Calculated properties

According to r2SCAN+rVV10, the reaction N2H4 → NHNH2* + H* (dissociative adsorption) on bare InP film surface, (110) orientation (periodic surface cell, 1.47 nm²) (remark: this method missed its lab check on barriers) has an activation barrier relative to the adsorbed state of 1.52 eV, a saddle-point energy relative to the separated reactants of 0.16 eV and a backward reaction barrier of 0.86 eV.
At the rev-vdW-DF2//r2SCAN+rVV10 level, the reaction 1/2 H2(g) → H(surface) on initially bare Rh(100), after adsorbing 20.9 H per nm² (1.15 nm² cell) (remark: r2SCAN+rVV10 missed its lab check; r2SCAN+rVV10's magnetism here may be an artefact) shows an integral reaction energy at this coverage, averaged from zero coverage of -0.43 eV and an incremental reaction energy, averaged from 13.9 per nm² up to this coverage of -0.31 eV.